According to r²SCAN+D4, zinc-blende beryllium selenide [F4̄3m] has a theoretical E_gap of 3.11 eV. Experimentally, it has a band gap of 4.2 eV.
According to DFT (PBEsol), tetragonal MnFePtNi [P4mm] (remark: doubtful) has a mean atomic volume of 12.7 Å^3/atom.